{"formula": "amorphous InZnO_x (In/Zn = 1/2)", "case": "O atom (bonded to 1 In and 3 Zn; 2.73 Å from the defect) at interstitial H (charge -1; as H on metal; nearest metals Zn at 1.9 Å, In at 1.9 Å, Zn at 1.9 Å, Zn at 3.2 Å and Zn at 3.2 Å)", "xc": "LAK on r2SCAN geometries", "remark": "such values missed their lab check; a learned potential made the glass; usually not the lowest form at this charge; includes a lasting rearrangement of the glass", "¹⁷O QCC (C_Q) [MHz]": 3.77}
{"formula": "bare Pt(111)", "case": "ordered monolayer of the phosphonic acid C11H23O3P (R-PO(OH)2 → RPO3H* + ½ H2, R = undec-10-enyl), 5 molecules per nm², 1 per cell", "xc": "rev-vdW-DF2", "remark": "not checked against measurements; includes a rearrangement of the surface", "energy of reaction per attached molecule starting from the unfunctionalised substrate and the gas (negative if downhill) [eV]": -1.59, "energy change per unit area on reaction of the gas with the uncoated surface (negative if energy is released) [eV/nm²]": -8.0}
{"formula": "wurtzite AlN", "sg": "P63mc", "case": "vacancy of Al next to a vacancy of N, net spin 1 μB at charge -1 and 0 μB at charge -2", "xc": "HISS", "remark": "a lower electronic state was found; such values missed their lab check", "vertical emission energy for radiative capture of an electron by the defect in charge state -1 [eV]": 2.22, "Franck-Condon photoionization energy for electron release from charge -2 [eV]": 4.74, "vertical emission energy for radiative capture of a hole by the defect in charge state -2 [eV]": 1.88, "E_abs for hole photoemission to the valence band from q = -1 (vertical) [eV]": 4.40}
{"formula": "a-HfO2 with OH coverage of 6.7 nm⁻²", "case": "intact adsorbed Co(CO)3(NO), 0.84 nm⁻² coverage", "xc": "r2SCAN on r2SCAN+rVV10 geometries", "remark": "one small patch, and a learned potential made the glass", "change in the vacuum energy level from the adsorbate-free to the adsorbate-covered surface [eV]": -0.04}
{"formula": "Cu on In's site near the interface of amorphous HfO2 on amorphous In3GaZn2O8", "case": "0.6 Å into the amorphous In3GaZn2O8 from interface 2, at a site bonded to 6 O", "xc": "r2SCAN", "remark": "one site in one model; includes a wider rearrangement of the stack; involves a charge at which the stack's own anions bond to each other; not converged with the cell's size; a broken-symmetry spin state", "spacing of the (q/q−1) and (q+1/q) charge transition levels, U_eff = ε(q/q−1) − ε(q+1/q), at q = +1 [eV]": -0.94}
{"formula": "InP (indium phosphide)", "sg": "#216", "case": "P recoil, PKA coordinated by 4 In, 144-atom supercell, 0 K, recoil direction [-0.2 -1 -0.57], 29° from the direction to a bonded neighbor, impact parameter 1.2 Å with the In atom 2.2 Å ahead, single trajectory, PKA energy 14.3 eV", "xc": "r2SCAN molecular dynamics", "excess potential energy over the defect-free crystal at t = 39.53 fs [eV]": 6.42, "excess potential energy over the defect-free crystal at t = 59.51 fs [eV]": 8.44, "excess potential energy over the defect-free crystal at t = 85.85 fs [eV]": 9.53, "excess potential energy over the defect-free crystal at t = 132.33 fs [eV]": 9.70, "excess potential energy over the defect-free crystal at t = 192.92 fs [eV]": 12.18, "excess potential energy over the defect-free crystal at t = 292.05 fs [eV]": 9.16}
{"formula": "reaction Mo(CH2CHCH2)Cp(CO)2* → Mo(CH2CHCH2)Cp(CO)* + CO* on Mo(321)", "xc": "RPBE//rev-vdW-DF2", "E_a,app (from the gas-phase reactant) [eV]": -1.98}
{"formula": "isolated Mn adatom on Ir(111) under 1.5% biaxial compressive strain", "xc": "r2SCAN+rVV10", "distance to the closest Ir atom at the energetically most favorable site [Å]": 2.53, "height above the topmost atom of the clean surface at the most stable adsorption site [Å]": 2.01, "Bader partial charge at the energetically preferred site [e]": 0.83, "Hirshfeld spin moment (absolute value) of the adsorbed atom at its global-minimum adsorption site [μB]": 4.43, "relative energy of the hcp site with respect to the fcc site [eV]": -0.031}
{"formula": "β-gallium oxide", "case": "sulfur substitutional on oxygen adjacent to a beryllium substitutional on gallium, charge state +1, 4-fold coordinated Ga site and 3-fold coordinated O site, C1 symmetry", "xc": "HSE06 at r2SCAN's lattice", "interatomic distance d_Be–O from the defect Be, averaged over 3 adjacent O atoms [Å]": 1.623, "S-O bond distance at the defect site [Å]": 1.690}
{"formula": "CuI on CH3CH(CH2)CH3-covered, Al-terminated θ-CuAl2(001) (CH3CH(CH2)CH3 coverage 3.4 nm⁻²)", "case": "surface cell area 1.46 nm²", "xc": "rev-vdW-DF2", "remark": "the surface itself rearranges", "net adsorbate charge (Bader partitioning of the electron density) [e]": -0.85, "adsorption-induced work function change [eV]": 0.39, "harmonic ν_max of the adsorbate [cm-1]": 261}
{"formula": "NiSi (nickel monosilicide)", "sg": "#62", "case": "osmium at an interstitial site", "xc": "RPBE on r2SCAN geometries", "remark": "not checked against measurements; it pushes an atom of Ni off its site", "solution energy of Os relative to bulk Os [eV]": 1.00}
{"formula": "cubic boron nitride", "case": "nickel substitutional on boron, charge +1, spin 1, about Cs symmetry, nucleus: B with 4 N at 1.53 to 1.57 Å, 2.61 Å from the atom with the most spin, mean of 2 alike", "xc": "PBEsol on HSE06 geometries", "isotropic ¹¹B hyperfine coupling constant [MHz]": -1.39, "¹¹B anisotropic hyperfine constant b (A∥ = a + 2b) [MHz]": 1.28, "¹¹B quadrupolar coupling constant C_Q [MHz]": -0.22, "Voronoi spin population of the atom [electrons]": 0.007}
{"formula": "dissociation of SiCl4* into SiCl3* and Cl* on the Si-terminated (112) surface of tetragonal WSi2 precovered with 8.0 Cl atoms/nm²", "case": "surface cell area 1.24 nm²", "xc": "RPBE//rev-vdW-DF2", "remark": "the layer has a lower arrangement that the search missed; the barrier may be too high, as the path starts above the reactants' lowest state; the surface itself rearranges; the layer rearranges into a higher form than its reference, and a lower one may exist; may include a further rebuilding of the surface; the clean surface's value is doubtful; it binds differently on the clean surface", "E_TS(covered) − E_TS(clean), both relative to the gas phase [eV]": 3.72}
{"formula": "complexation of aqueous [Ti(OH)4(H2O)2] by NH3 to form [Ti(NH3)(OH)4(H2O)] with loss of H2O", "xc": "ωB97M-V/SMD//B3LYP-D4 with 12 explicit outer waters", "remark": "not checked against measurements, and ωB97M-V/SMD's mean absolute error on binding constants is 2.5 log units; a structure keeps a stray imaginary mode", "log10 equilibrium constant (25 °C)": 4.8, "standard Gibbs free energy change for the reaction at 25 °C [kJ/mol]": -27.6}
{"formula": "surface decomposition of AlCl2F* to AlCl2* + F* on the Al termination of Ni2Al3(10-11)", "xc": "harmonic transition-state theory on optB88-vdW//rev-vdW-DF2", "remark": "the same calculation in rev-vdW-DF2 missed its lab check on barriers", "log10(k_1/s⁻¹), forward step, T = 200 °C": 6.9, "log10(k_1/s⁻¹), forward step, T = 300 °C": 8.0, "log10(k_1/s⁻¹), forward step, T = 400 °C": 8.8, "log10 of the backward rate constant in site⁻¹ s⁻¹ at 300 °C and unit coverages": 10.5, "log10 of the fraction of gas-phase collisions with the surface that lead to reaction at 300 °C": 0.0}
{"formula": "gas-phase ligand exchange Zr(N(CH3)2)4 + AlCl3 → Zr(N(CH3)2)3Cl + Al(N(CH3)2)Cl2", "xc": "r2SCAN-D4//ωB97X-D3(BJ)", "remark": "not checked against measurements", "ΔH of reaction at 298 K [kJ/mol]": -70.2}
{"formula": "α-cristobalite SiO2(101) slab bearing 4.9 single silanols (≡Si-OH) per square nanometer of surface", "case": "band of the N-H stretch of NH bonded to Mo and N (mixed with the symmetric N-H stretch of weakly hydrogen-bonded NH2 bonded to N; one mode per cell) at the reacting site after the step O-MoCl4* + N2H4 → O-MoCl3(NHNH2)* + HCl (earlier: MoCl5 binds at O-H and loses Cl as HCl), cell area 1.6 nm²", "xc": "r2SCAN+rVV10", "remark": "not checked against measurements; the product may have lower forms", "I_IR per cell (E ⊥ surface) [km/mol]": 4.8}
{"formula": "gas-phase dissociative ionization e⁻ + TiCl3(NMe2) → TiCl3 + NMe2⁺ (rearranged) + 2 e⁻", "xc": "ωB97M-V//ωB97X-D3(BJ)", "remark": "not checked against measurements; unsure, as CCSD(T) disagrees", "thermochemical onset at 0 K [eV]": 8.65}
{"formula": "rutile (titanium dioxide)", "case": "yttrium substitutional on titanium, charge 0, spin 1/2, about C1 symmetry, nucleus: O with 3 Ti at 1.92 to 2.05 Å, 2.75 Å from the atom with the most spin", "xc": "r2SCAN on HSE06 geometries", "remark": "in a test radical the isotropic part was over 25% off the all-electron value", "isotropic part of the ¹⁷O hyperfine tensor [MHz]": -6.25, "electron–nuclear dipolar coupling constant T for ¹⁷O (A∥ = A_iso + 2T) [MHz]": -5.50}
{"formula": "Dy2O3", "sg": "Ia-3", "case": "Ag on Dy's site, on the 8a site with 6 O neighbours at a mean 2.28 Å, with the pure elements as reservoirs", "xc": "HSE06", "remark": "the guest's 4f shell is frozen; not checked against measurements", "E_form at the VBM (q = -2) [eV]": 14.94}
{"formula": "Al4Sb3As", "sg": "#215", "case": "palladium at an interstitial site, ordered alloy", "xc": "r2SCAN+rVV10", "Bader charge on Pd for defect charge state q = +1 [e]": -0.43, "Bader charge on Pd for defect charge state q = 0 [e]": -0.95}
{"formula": "the second transition state in the aqueous cleavage of the Si-O bond of Si(OH)F2-OH by H2PO4⁻", "case": "3 further explicit waters, etchant at 1 mol/L, associative path; at this point: H transfer", "xc": "ωB97M-V/SMD//B3LYP-D4", "WBI of the Si–O bond to the leaving group": 0.47, "IAO partial charge of the central Si [e]": 1.97, "IAO atomic charge on the departing O atom [e]": -0.78}
{"formula": "hexagonal La2O3", "sg": "P-3m1", "case": "Si on La's site next to a vacancy of O, charge 0, spin 1/2, on the O site with 4 La at a mean 2.39 Å, about Cs symmetry, nucleus: La with 7 O at 2.33 to 2.77 Å, 3.85 Å from the atom with the most spin, mean of 2 alike", "xc": "DD-PBE0 on HSE06 geometries", "remark": "this charge is never the stable one", "Voronoi spin population of the atom [electrons]": 0.005}
{"formula": "hydrogen-terminated diamond (111) surface with one H on each surface C", "case": "band of the bend of CH bonded to three C (mixed with the motion of the slab's own bonds; 8 modes per cell) at the reacting site after the step C-H* + Hf(NMe2)4 → C-Hf(NMe2)3* + HNMe2, cell area 0.9 nm²", "xc": "PBEsol", "remark": "not checked against measurements; the product may have lower forms", "I_IR per cell (E ⊥ surface) [km/mol]": 0.6}
{"formula": "MoO2Br on a tetragonal MoSi2(110) surface terminated by both Mo and Si atoms", "xc": "detailed balance with unit sticking on RPBE//rev-vdW-DF2", "remark": "the same calculation in rev-vdW-DF2 missed its lab check on binding energies", "log10 of the desorption rate constant in s⁻¹ at 200 °C": -13.7, "log10 of the desorption rate constant in s⁻¹ at 300 °C": -8.1, "log10 of the desorption rate constant in s⁻¹ at 400 °C": -4.2}
{"formula": "pre-reactive complex of the gas-phase protonolysis reaction CoCl2 + CH3CH(CH3)OH -> Co(CH3CH(CH3)O)Cl + HCl", "case": "quartet spin state", "xc": "PBE0-D3(BJ)//ωB97X-D3(BJ)", "remark": "not checked against measurements", "enthalpy change from the free reactants at 298 K [kJ/mol]": -97.5}
{"formula": "a single W adatom at a close-packed step of Al(100)", "xc": "r2SCAN+rVV10", "remark": "this method missed its lab check on metal adatoms; the adatom is metastable, as it's lower once it enters or rearranges the surface", "energy change on adsorbing a free atom at the step's foot (negative if bound) [eV]": -5.176}
{"formula": "reaction Ni(iPr-amd)2* → Ni(CH3CH(CH2)NC(CH3)NCH(CH3)CH3)(iPr-amd)* + H* on Al/Ni-terminated NiAl(110) precovered with 12.2 Al per nm²", "case": "1.64 nm² cell, iPr-amd: N,N'-diisopropylacetamidinate", "xc": "r2SCAN+rVV10//rev-vdW-DF2", "remark": "the same calculation in rev-vdW-DF2 missed its lab check on clean surfaces' barriers; the surface itself rearranges", "E_a from the adsorbed reactant [eV]": 1.28}
{"formula": "amorphous InGaO_x (In/Ga = 3/1)", "case": "O atom (neighbours Ga at 1.93 Å (which has 4 O), In at 2.14 Å (4 O), Ga at 2.22 Å (5 O), In at 2.24 Å (5 O)), defect-free, melt-quenched sample 7, broadened by 1 eV, energy scale aligned to the experimental peak of ZnO", "xc": "LAK with a full core hole on r2SCAN geometries", "remark": "such values missed their lab check; a learned potential made the glass", "oxygen K-edge XAS onset (0.25 Mb cross-section threshold) [eV]": 532.15, "intensity-weighted mean energy of the O K-edge absorption (528–548 eV) [eV]": 538.20, "O K-edge XAS peak position (1st of 3 peaks) [eV]": 534.3, "energy of the 2nd of 3 peaks in the O K-edge XANES [eV]": 536.8, "O K-edge photoabsorption peak location (no. 3 of 3) [eV]": 539.1}
{"formula": "InAlP2 (indium aluminum phosphide)", "sg": "#115", "case": "potassium at an interstitial site", "xc": "r2SCAN", "remark": "this charge state isn't settled", "minimum K–P interatomic distance in charge state -1 [Å]": 2.82}
{"formula": "Si3N4 with an overlayer of SiO2", "case": "O atom (bonded to 2 Si at 1.63 to 1.70 Å with an angle of 132°; 1.6 Å from the defect's centre; 0.7 Å into the amorphous Si3N4 from the interface) at a regular Si atom (as a self-trapping site) (charge -2; 1.0 Å into the amorphous Si3N4 from the interface) in a stack", "xc": "r2SCAN ΔSCF on HSE06 geometries", "remark": "atoms' shifts narrowly missed their lab check; one small model of the interface; a lower structure may be missing; includes this model's interface dipole", "O 1s binding energy shift relative to the average inside the defect-free amorphous SiO2 [eV]": -2.45}
{"formula": "parallel bilayer of GaSe-type InTe midway between AbbA BccB and AbbA CaaC stacking", "case": "anion positions in capital letters, lowest atomic plane first", "xc": "r2SCAN+rVV10", "remark": "not checked against measurements", "sliding energy measured from the AbbA BccB registry [meV per unit cell]": 22.06, "interlayer distance between facing atomic planes [Å]": 3.550}